Ag<sub>2</sub>SiSeTe<sub>2</sub> (#36) was studied in PET-OMAD-S (machine-learned potential), where its shear modulus (Hill average) equals 13.32 GPa, its Young's modulus (Hill average) equals 36.53 GPa, its highest zone-centre vibration of the computed cell equals 384.8 cm⁻¹, its Poisson's ratio (Hill average) equals 0.371, its longitudinal speed of sound in a polycrystal equals 3.341 km/s and its transverse speed of sound in a polycrystal equals 1.513 km/s.
TlCsO<sub>2</sub> (#166) was studied in MACE-MPA-0+D3(BJ) (machine-learned potential), where its shear modulus (Hill average) equals 21.22 GPa, its Young's modulus (Hill average) equals 58.09 GPa, its elastic constant C11 equals 116.1 GPa, its elastic constant C12 equals 87.23 GPa, its elastic constant C13 equals 35.92 GPa and its elastic constant C33 equals 120.4 GPa.
Hf2ZrIn4 (P4/mbm) was studied in PET-MAD-S 1.6 (machine-learned potential), where its shear modulus (Hill average) equals 45.15 GPa, its Young's modulus (Hill average) equals 114.5 GPa, its elastic constant C11 equals 161.2 GPa, its elastic constant C12 equals 33.48 GPa, its elastic constant C13 equals 49.40 GPa and its elastic constant C33 equals 156.2 GPa.
CaS<sub>2</sub> (#71) was studied in GAM, where its shear modulus (Hill average) equals 14.92 GPa, its Young's modulus (Hill average) equals 40.23 GPa, its Poisson's ratio (Hill average) equals 0.348, its longitudinal speed of sound in a polycrystal equals 5.181 km/s, its transverse speed of sound in a polycrystal equals 2.502 km/s and its elastic Debye temperature equals 289.5 K.
ZnCoRhTa (#119) was studied in PET-OMat-S (machine-learned potential), where its shear modulus (Hill average) equals 73.14 GPa, its Young's modulus (Hill average) equals 196.4 GPa, its elastic constant C11 equals 266.8 GPa, its elastic constant C12 equals 164.0 GPa, its elastic constant C13 equals 187.1 GPa and its elastic constant C33 equals 261.0 GPa.
Within rVV10, MgMn2Cl6 (C2/m) (remark: not the ground state) is found to have a shear modulus (Hill average) of 12.30 GPa, a Young's modulus (Hill average) of 31.80 GPa, a largest spin moment on one atom of 4.489 μB and a Poisson's ratio (Hill average) of 0.293.
Li<sub>2</sub>RbKTe<sub>2</sub> (#99) was studied in PBEsol, where its shear modulus (Hill average) equals 11.66 GPa, its Young's modulus (Hill average) equals 29.30 GPa, its energy of mixing from RbLiTe and KLiTe in the P4/nmm structure equals 3.007 meV/atom, its Poisson's ratio (Hill average) equals 0.257, its longitudinal speed of sound in a polycrystal equals 3.147 km/s and its transverse speed of sound in a polycrystal equals 1.800 km/s.
Within PET-OMAD-S (machine-learned potential), Mg<sub>3</sub>Ge<sub>2</sub> (#127) is found to have a shear modulus (Hill average) of 22.64 GPa, a Young's modulus (Hill average) of 59.44 GPa, an elastic constant C11 of 87.16 GPa, an elastic constant C12 of 46.59 GPa, an elastic constant C13 of 32.93 GPa and an elastic constant C33 of 79.38 GPa.
InPd<sub>2</sub> (#12) was studied in PET-OMAD-S (machine-learned potential), where its shear modulus (Hill average) equals 48.05 GPa, its Young's modulus (Hill average) equals 130.0 GPa, its Poisson's ratio (Hill average) equals 0.353, its longitudinal speed of sound in a polycrystal equals 4.338 km/s, its transverse speed of sound in a polycrystal equals 2.069 km/s and its elastic Debye temperature equals 274.1 K.
Within PET-OMAD-S (machine-learned potential), La3Ir2PtSn3 (P-62m) is found to have a shear modulus (Hill average) of 38.75 GPa, a Young's modulus (Hill average) of 103.7 GPa, an elastic constant C11 of 154.3 GPa, an elastic constant C12 of 78.95 GPa, an elastic constant C13 of 85.25 GPa and an elastic constant C33 of 155.1 GPa.
AuPd<sub>2</sub>Fe (#123) was studied in PET-OMat-S (machine-learned potential), where its shear modulus (Hill average) equals 44.14 GPa, its Young's modulus (Hill average) equals 119.9 GPa, its elastic constant C11 equals 200.6 GPa, its elastic constant C12 equals 90.42 GPa, its elastic constant C13 equals 127.9 GPa and its elastic constant C33 equals 181.3 GPa.
HgCd<sub>5</sub>Se<sub>6</sub> (#157) was studied in PET-OMAD-S+D3(BJ) (machine-learned potential), where its shear modulus (Hill average) equals 12.55 GPa, its Young's modulus (Hill average) equals 35.03 GPa, its energy of mixing from CdSe and HgSe in the P63mc structure equals 2.290 meV/atom, its Poisson's ratio (Hill average) equals 0.396, its longitudinal speed of sound in a polycrystal equals 3.411 km/s and its transverse speed of sound in a polycrystal equals 1.416 km/s.
V<sub>3</sub>Si<sub>4</sub>Ge<sub>2</sub> (#5) was studied in PET-MAD-S 1.6 (machine-learned potential), where its shear modulus (Hill average) equals 136.6 GPa, its Young's modulus (Hill average) equals 320.5 GPa, its highest zone-centre vibration of the computed cell equals 422.1 cm⁻¹, its energy of mixing from VSi2 and VGe2 in the P6222 structure equals 28.22 meV/atom, its Poisson's ratio (Hill average) equals 0.173 and its longitudinal speed of sound in a polycrystal equals 7.708 km/s.
Sn<sub>5</sub>Co<sub>2</sub>Lu<sub>2</sub>La<sub>2</sub> (#8) was studied in PET-OMat-S (machine-learned potential), where its shear modulus (Hill average) equals 32.45 GPa, its Young's modulus (Hill average) equals 83.97 GPa, its highest zone-centre vibration of the computed cell equals 223.1 cm⁻¹, its energy of mixing from Lu4Co2Sn5 and La4Co2Sn5 in the C2/m structure equals 17.78 meV/atom, its Poisson's ratio (Hill average) equals 0.294 and its longitudinal speed of sound in a polycrystal equals 3.673 km/s.
Nb2Ru (Fmmm) was studied in PBEsol, where its shear modulus (Hill average) equals 64.57 GPa, its Young's modulus (Hill average) equals 177.3 GPa, its Poisson's ratio (Hill average) equals 0.373, its longitudinal speed of sound in a polycrystal equals 5.698 km/s, its transverse speed of sound in a polycrystal equals 2.565 km/s and its elastic Debye temperature equals 340.5 K.
Ba<sub>4</sub>SbTe<sub>2</sub>Cl (#139) was studied in MACE-MPA-0 (machine-learned potential), where its shear modulus (Hill average) equals 16.05 GPa, its Young's modulus (Hill average) equals 39.74 GPa, its elastic constant C11 equals 65.79 GPa, its elastic constant C12 equals 7.02 GPa, its elastic constant C13 equals 6.96 GPa and its elastic constant C33 equals 54.80 GPa.
Within SevenNet-0 (machine-learned potential), ScIrAl2 (Cmcm) is found to have a shear modulus (Hill average) of 21.20 GPa, a Young's modulus (Hill average) of 59.69 GPa, a Poisson's ratio (Hill average) of 0.408, a longitudinal speed of sound in a polycrystal of 4.402 km/s, a transverse speed of sound in a polycrystal of 1.736 km/s and an elastic Debye temperature of 227.0 K.
Ti<sub>6</sub>Sc<sub>2</sub>As<sub>3</sub>P (#38) was studied in PET-OMAD-S (machine-learned potential), where its shear modulus (Hill average) equals 66.59 GPa, its Young's modulus (Hill average) equals 168.9 GPa, its highest zone-centre vibration of the computed cell equals 347.8 cm⁻¹, its energy of mixing from ScTi3As2 and ScTi3P2 in the I4mm structure equals 6.408 meV/atom, its Poisson's ratio (Hill average) equals 0.268 and its longitudinal speed of sound in a polycrystal equals 6.212 km/s.
AgCa<sub>2</sub>N (#63) was studied in PET-OMAD-S (machine-learned potential), where its shear modulus (Hill average) equals 31.10 GPa, its Young's modulus (Hill average) equals 77.52 GPa, its Poisson's ratio (Hill average) equals 0.246, its longitudinal speed of sound in a polycrystal equals 4.652 km/s, its transverse speed of sound in a polycrystal equals 2.699 km/s and its elastic Debye temperature equals 330.4 K.
Co<sub>3</sub>Ir<sub>2</sub> (#139) was studied in r2SCAN (remark: doubtful), where its shear modulus (Hill average) equals 115.4 GPa, its Young's modulus (Hill average) equals 302.3 GPa, its elastic constant C11 equals 406.5 GPa, its elastic constant C12 equals 141.6 GPa, its elastic constant C13 equals 239.4 GPa and its elastic constant C33 equals 325.4 GPa.
LaTaN2O (Pbcm) was studied in PBEsol, where its shear modulus (Hill average) equals 99.89 GPa, its Young's modulus (Hill average) equals 259.7 GPa, its Poisson's ratio (Hill average) equals 0.300, its longitudinal speed of sound in a polycrystal equals 6.125 km/s and its transverse speed of sound in a polycrystal equals 3.273 km/s.
Within MACE-MPA-0 (machine-learned potential), CuCo<sub>4</sub>Se<sub>8</sub> (#216) is found to have a shear modulus (Hill average) of 24.97 GPa, a Young's modulus (Hill average) of 65.95 GPa, an elastic constant C11 of 90.83 GPa, an elastic constant C12 of 46.46 GPa, an elastic constant C44 of 27.02 GPa and a Poisson's ratio (Hill average) of 0.321.
intermetallic Ir₁₀NiPd (#139) was studied in PET-OMat-S (machine-learned potential), where its shear modulus (Hill average) equals 173.1 GPa, its Young's modulus (Hill average) equals 434.6 GPa, its highest zone-centre vibration of the computed cell equals 211.2 cm⁻¹, its energy of mixing from Ir5Ni and Ir5Pd in the P4/mmm structure equals 9.003 meV/atom, its Poisson's ratio (Hill average) equals 0.255 and its longitudinal speed of sound in a polycrystal equals 5.109 km/s.
Within PET-OMat-S (machine-learned potential), ordered Ta<sub>2.5</sub>Nb<sub>0.5</sub>Te<sub>4</sub> (#6) is found to have a shear modulus (Hill average) of 32.58 GPa, a Young's modulus (Hill average) of 82.91 GPa, a highest zone-centre vibration of the computed cell of 229.7 cm⁻¹, an energy of mixing from Nb3Te4 and Ta3Te4 in the P63/m structure of 0.183 meV/atom, a Poisson's ratio (Hill average) of 0.272 and a longitudinal speed of sound in a polycrystal of 3.390 km/s.